{"formula": "Hf₂IrHg", "sg": "P4/nmm, No. 129", "xc": "r2SCAN", "mass density [g/cm³]": 16.09, "energy above the lowest-energy combination of other phases [meV/atom]": 118, "cohesive energy [eV per atom]": 5.57, "density of states at the Fermi level [per eV per atom]": 0.50}
{"formula": "Ca3ZnO4", "sg": "I-43m", "xc": "r2SCAN", "mass density [g/cm³]": 4.08, "energy above the lowest-energy combination of other phases [meV/atom]": 73, "cohesive energy [eV per atom]": 5.14}
{"formula": "NaLa₂CoO₆", "sg": "P2₁/c, No. 14", "xc": "r2SCAN", "mass density [g/cm³]": 6.12, "energy above the lowest-energy combination of other phases [meV/atom]": 31, "cohesive energy [eV per atom]": 5.56}
{"formula": "VMo₇", "sg": "P4/mmm, No. 123", "xc": "r2SCAN", "mass density [g/cm³]": 9.78, "energy above the lowest-energy combination of other phases [meV/atom]": 1, "cohesive energy [eV per atom]": 5.55, "density of states at the Fermi level [per eV per atom]": 0.48}
{"formula": "Lu₇Zr₈N₁₆", "sg": "Cmcm, No. 63", "xc": "r2SCAN", "mass density [g/cm³]": 9.22, "energy above the lowest-energy combination of other phases [meV/atom]": 8, "cohesive energy [eV per atom]": 6.88, "density of states at the Fermi level [per eV per atom]": 0.17}
{"formula": "ZnBe₃Te₄", "sg": "Pmn2₁, No. 31", "xc": "r2SCAN", "mass density [g/cm³]": 5.21, "energy above the lowest-energy combination of other phases [meV/atom]": 13, "cohesive energy [eV per atom]": 3.22}
{"formula": "CuTi₃S₆", "sg": "P3̄1m, No. 162", "xc": "r2SCAN", "mass density [g/cm³]": 3.76, "energy above the lowest-energy combination of other phases [meV/atom]": 34, "cohesive energy [eV per atom]": 4.94, "density of states at the Fermi level [per eV per atom]": 0.40}
{"formula": "ZrAl", "sg": "R-3m", "xc": "r2SCAN", "mass density [g/cm³]": 5.14, "energy above the lowest-energy combination of other phases [meV/atom]": 0, "cohesive energy [eV per atom]": 5.18, "density of states at the Fermi level [per eV per atom]": 0.41, "measured": "ZrAl (Cmcm): density 5.02 g/cm³ (X-ray density, Guinier X-ray diffraction)"}
{"formula": "Hf₄Rh₃Pt₉", "sg": "Pm3̄m, No. 221", "xc": "r2SCAN", "mass density [g/cm³]": 18.28, "energy above the lowest-energy combination of other phases [meV/atom]": 15, "cohesive energy [eV per atom]": 6.89, "density of states at the Fermi level [per eV per atom]": 0.61}
{"formula": "BiRuS", "sg": "P21/c", "xc": "r2SCAN+rVV10", "mass density [g/cm³]": 9.70, "energy above the lowest-energy combination of other phases [meV/atom]": -8, "cohesive energy [eV per atom]": 4.46}
{"formula": "V₆O₁₁F", "sg": "Amm2, No. 38", "xc": "r2SCAN", "mass density [g/cm³]": 4.65, "energy above the lowest-energy combination of other phases [meV/atom]": -5, "cohesive energy [eV per atom]": 6.05, "density of states at the Fermi level [per eV per atom]": 0.22}
{"formula": "Ir4Zn2Al3", "sg": "I4/mmm", "xc": "r2SCAN", "mass density [g/cm³]": 13.49, "energy above the lowest-energy combination of other phases [meV/atom]": 11, "cohesive energy [eV per atom]": 5.48, "density of states at the Fermi level [per eV per atom]": 0.11}
{"formula": "NiPd", "sg": "Fd3̄m, No. 227", "xc": "r2SCAN", "mass density [g/cm³]": 10.64, "energy above the lowest-energy combination of other phases [meV/atom]": 33, "cohesive energy [eV per atom]": 4.34, "density of states at the Fermi level [per eV per atom]": 1.00}
{"formula": "Be2GaPN4", "sg": "I-4", "xc": "r2SCAN", "mass density [g/cm³]": 4.21, "energy above the lowest-energy combination of other phases [meV/atom]": 23, "cohesive energy [eV per atom]": 5.12}
{"formula": "Ag₂CuSbSe₄", "sg": "I4̄2m, No. 121", "xc": "r2SCAN+rVV10", "mass density [g/cm³]": 5.88, "energy above the lowest-energy combination of other phases [meV/atom]": 58, "cohesive energy [eV per atom]": 3.14, "density of states at the Fermi level [per eV per atom]": 0.12}
{"formula": "LiBe₂BO₄", "sg": "I4̄, No. 82", "xc": "r2SCAN", "mass density [g/cm³]": 3.00, "energy above the lowest-energy combination of other phases [meV/atom]": 90, "cohesive energy [eV per atom]": 6.02}
{"formula": "YNb₄Se₈", "sg": "P6₃/mmc, No. 194", "xc": "r2SCAN+rVV10", "mass density [g/cm³]": 6.08, "energy above the lowest-energy combination of other phases [meV/atom]": -5, "cohesive energy [eV per atom]": 5.36, "density of states at the Fermi level [per eV per atom]": 0.30}
{"formula": "Sc₂BeB₂C", "sg": "P6̄m2, No. 187", "xc": "r2SCAN", "mass density [g/cm³]": 3.63, "energy above the lowest-energy combination of other phases [meV/atom]": 5, "cohesive energy [eV per atom]": 6.03, "density of states at the Fermi level [per eV per atom]": 0.32}
{"formula": "Na4GaVN4", "sg": "C2", "xc": "r2SCAN", "mass density [g/cm³]": 3.31, "cohesive energy [eV per atom]": 3.64}
{"formula": "InBH₄", "sg": "P4₂/nmc, No. 137", "xc": "r2SCAN", "mass density [g/cm³]": 2.80, "energy above the lowest-energy combination of other phases [meV/atom]": 86, "cohesive energy [eV per atom]": 2.97}
{"formula": "K₄Ba(CN₂)₂S", "sg": "I4/mmm, No. 139", "xc": "r2SCAN", "mass density [g/cm³]": 2.88, "energy above the lowest-energy combination of other phases [meV/atom]": 125, "cohesive energy [eV per atom]": 4.34}
{"formula": "Rb₃Ni₂Se₄", "sg": "C2, No. 5", "xc": "r2SCAN", "mass density [g/cm³]": 4.12, "energy above the lowest-energy combination of other phases [meV/atom]": 66, "cohesive energy [eV per atom]": 3.23, "density of states at the Fermi level [per eV per atom]": 0.55}
{"formula": "Cd2Sn7Te10", "sg": "R-3m", "xc": "r2SCAN", "mass density [g/cm³]": 6.11, "energy above the lowest-energy combination of other phases [meV/atom]": 40, "cohesive energy [eV per atom]": 2.79, "density of states at the Fermi level [per eV per atom]": 0.39}
{"formula": "CuTi₄₀C₁₀N₂₅", "sg": "C2/m, No. 12", "case": "spin-unpolarized", "xc": "r2SCAN", "mass density [g/cm³]": 5.22, "cohesive energy [eV per atom]": 6.67, "density of states at the Fermi level [per eV per atom]": 0.405}
{"formula": "FeCrO(PO4)", "sg": "C2/c", "xc": "r2SCAN+U", "mass density [g/cm³]": 4.13, "energy above the lowest-energy combination of other phases [meV/atom]": 12}
{"formula": "Ta₅Cr₂C₅", "sg": "I4/mmm, No. 139", "case": "spin-unpolarized", "xc": "r2SCAN", "mass density [g/cm³]": 13.09, "cohesive energy [eV per atom]": 7.60, "density of states at the Fermi level [per eV per atom]": 0.441}
{"formula": "Zr₂₆Pd₂₁Cu₅Sn₂₆", "sg": "R3, No. 146", "xc": "r2SCAN", "mass density [g/cm³]": 8.06, "energy above the lowest-energy combination of other phases [meV/atom]": 25, "cohesive energy [eV per atom]": 5.09, "density of states at the Fermi level [per eV per atom]": 0.23}
{"formula": "CdTi₅Nb₆O₂₆", "sg": "P2/m, No. 10", "xc": "r2SCAN", "mass density [g/cm³]": 4.37, "energy above the lowest-energy combination of other phases [meV/atom]": 53, "cohesive energy [eV per atom]": 6.55}
{"formula": "Hf₂TiTa₅Au₂", "sg": "Pmma, No. 51", "xc": "PBEsol", "mass density [g/cm³]": 15.74, "energy above the lowest-energy combination of other phases [meV/atom]": 55, "density of states at the Fermi level [per eV per atom]": 0.97}
{"formula": "Ta₂MnAl₃", "sg": "R3̄m, No. 166", "xc": "r2SCAN", "mass density [g/cm³]": 9.05, "energy above the lowest-energy combination of other phases [meV/atom]": -30, "cohesive energy [eV per atom]": 5.35, "density of states at the Fermi level [per eV per atom]": 0.50}
{"formula": "Ni₃Ru₂Al₆", "sg": "Immm, No. 71", "xc": "r2SCAN", "mass density [g/cm³]": 6.21, "energy above the lowest-energy combination of other phases [meV/atom]": 38, "cohesive energy [eV per atom]": 5.07, "density of states at the Fermi level [per eV per atom]": 0.30}
{"formula": "Hf3PtB4", "sg": "P-6m2", "xc": "r2SCAN", "mass density [g/cm³]": 13.34, "energy above the lowest-energy combination of other phases [meV/atom]": 152, "cohesive energy [eV per atom]": 7.15, "density of states at the Fermi level [per eV per atom]": 0.39}